First-principles data

compound; symmetry; system; method; remark; ¹⁷⁷Hf HFC principal value Aii (lowest in magnitude) [MHz]; ¹⁷⁷Hf HFC principal value Aii (second largest in magnitude) [MHz]; hafnium-177 hyperfine interaction tensor eigenvalue farthest from zero [MHz]
monoclinic HfO2; #14; vacancy–Mg defect pair (Vac(O)–Mg(Hf)), charge +1, spin 1/2, on the O site with 3 Hf at a mean 2.08 Å, about C1 symmetry, nucleus: Hf with 7 O at 2.04 to 2.26 Å, 4.62 Å from the atom with the most spin; DFT-HSE06; "this charge is never the stable one; the isotropic part lacks core polarization"; 1.85; 1.88; 4.76